{"formula": "Ti3VCN3", "sg": "R3m", "case": "P substituting for N (site 2 of 3), 1 in 12", "xc": "r²SCAN-L", "near-Fermi-level density of states (DOS, window half-width ≈ 0.4 eV) [states/eV per atom]": 0.416}
{"formula": "SrAl3Si", "sg": "I4mm", "case": "neutral Al vacancy (4-fold site), 45-atom cell", "xc": "r2SCAN", "near-Fermi-level density of states (DOS, window half-width ≈ 0.4 eV) [states/eV per atom]": 0.328}
{"formula": "Ag5Sr", "sg": "F-43m, no. 216", "xc": "LDA", "near-Fermi-level density of states (DOS, window half-width ≈ 0.4 eV) [states/eV per atom]": 0.421}
{"formula": "Pt6Sr2BSb", "sg": "R-3m, no. 166", "case": "substitutional Al impurity at the B site, site fraction 1/4", "xc": "PBEsol", "near-Fermi-level density of states (DOS, window half-width ≈ 0.4 eV) [states/eV per atom]": 0.423}
{"formula": "Zn7Rh", "sg": "Fm-3m, no. 225", "case": "neutral Zn vacancy (next to 2 Rh and 10 Zn), 32-atom simulation cell", "xc": "mBEEF", "near-Fermi-level density of states (DOS, window half-width ≈ 0.4 eV) [states/eV per atom]": 0.349}
{"formula": "Ni4HfP2", "sg": "P4_2/mnm, no. 136", "case": "neutral antisite P on the Ni sublattice, 28-atom simulation cell", "xc": "AM05", "near-Fermi-level density of states (DOS, window half-width ≈ 0.4 eV) [states/eV per atom]": 0.588}
{"formula": "beta-Ti3Au", "sg": "Pm-3n", "case": "In substituting for Ti, 1 in 24", "xc": "PBEsol", "near-Fermi-level density of states (DOS, window half-width ≈ 0.4 eV) [states/eV per atom]": 1.089}
{"formula": "Cr3Si", "sg": "Pm-3n, no. 223", "xc": "LDA", "near-Fermi-level density of states (DOS, window half-width ≈ 0.4 eV) [states/eV per atom]": 0.693}